Simulation summary

ordered Sr$_{0.25}$Ca$_{0.75}$S (Cmmm, orthorhombic) by HSE06 → calculated minimum direct band gap 3.389 eV
SrHOI (P6$_3$mc, hexagonal), at 1.5 GPa by GW (G0W0 from r2SCAN) → calculated minimum direct band gap 5.982 eV